Simulation summary

Formula; Case; Method; Result
second transition state in the aqueous cleavage of the Ti-N bond of Ti(OH)3-NHTi(OH)3 (a cluster model of the oxidised surface of a nitride of Ti) by HF with H3O⁺; "3 further explicit waters, etchant at 1 mol/L, its parts already together, a path on which the metal first binds the new group; at this point: Ti-N breaks"; ωB97M-V/SMD//B3LYP-D4; Ti(central)–N(leaving) Wiberg index 0.04
initial TS of Ti–N bond breaking in Ti(OH)3–NH2 (cluster model of oxidised TiN_x surface) by HCl in aqueous solution; "3 further explicit waters, etchant at 1 mol/L, its parts already together, a path on which the metal first binds the new group; at this point: Ti-Cl forms"; ωB97M-V/SMD//B3LYP-D4; "Ti(central)–N(leaving) Wiberg index 0.41; Wiberg bond index (WBI) for the incipient Ti–Cl bond 0.24"
the first transition state in the aqueous cleavage of the Ti-N bond of Ti(OOH)(OH)2-NHTi(OH)3 (a cluster model of titanium nitride in peroxide) by H2O2 (keeping its O-O bond); "3 further explicit waters, etchant at 1 mol/L, a path on which the metal first binds the new group; at this point: Ti-O forms"; ωB97M-V/SMD//B3LYP-D4; "Ti(central)–N(leaving) Wiberg index 0.47; Wiberg bond index (WBI) for the incipient Ti–O bond 0.06"
intermediate in aqueous HF cleavage of the Ti-N bond of Ti(OH)3-NHTi(OH)3, a cluster model of an oxidised Ti nitride surface; "3 further explicit waters, etchant at 1 mol/L, a path on which the metal first binds the new group; at this point: with the bond whole and a new group other than water on the metal"; ωB97M-V/SMD//B3LYP-D4; Ti(central)–N(leaving) Wiberg index 0.45